Simulation summary

[r2SCAN] Pr3Ga5O12 in Pmc21: maximum Brillouin figure of merit n⁷p²/(ρv) = 12.1 10⁻⁹ m² s/kg, orientation-averaged dn/dp = -1.38 10⁻³ per GPa, maximum stress-optic constant C = 3.15 per TPa, maximum acousto-optic figure of merit M_2 for longitudinal waves = 1.08 10⁻¹⁵ s³/kg